CsIrNbO6 (space group Imma); r2SCAN shifted to the HSE06 gap; refractive index along the a axis at 589 nm: 2.71; index of refraction for b-polarized light (589 nm): 2.68; n (E ∥ c, λ = 589 nm): 2.68
CuPt₆Rh (space group P4/mmm); DFT (r2SCAN); calculated bandgap energy: 0.0 eV
NbY₃O₇ (space group P-1); DFT (r2SCAN); effective mass of electrons at an angle of 4° to the crystallographic c axis: 1.0 m₀; electron effective mass at 8° from the normal to the ac plane: 2.5 m₀
ZnAg₃Ba₂Sb₄ (space group P-4m2); r2SCAN+rVV10; volume-normalised absorption cross-section of a small spherical particle in water over 400–700 nm: 13 μm²/μm³; volume-normalised absorption cross-section of a small spherical particle in water over 700–1350 nm: 8.8 μm²/μm³
SnSc₃ (space group Pmmn); DFT (r2SCAN); net magnetization: 0.0 μB/atom
La₂BaGe₂S₈ (space group Cc); r2SCAN+rVV10; calculated smallest valence-to-conduction band separation at the same k-point: 2.77 eV
MgCsI₃ (space group P6₃/mmc); r2SCAN+rVV10; electric field gradient (EFG) Vzz at cesium nuclei: 2.57 ×10²¹ V/m²; asymmetry parameter of the electric field gradient at Cs: 0.00; absolute value of the nuclear quadrupole coupling constant of cesium: 0.213 MHz; highest-frequency Cs NQR line: 0.046 MHz; electric field gradient (EFG) Vzz at magnesium nuclei: -0.083 ×10²¹ V/m²; asymmetry parameter of the electric field gradient at Mg: 0.00
BiPmO₂Br₂ (space group P4mm); r2SCAN+rVV10; hole eff. mass (ab plane): 1.2 m₀; hole mass parallel to the c-axis: 6.9 m₀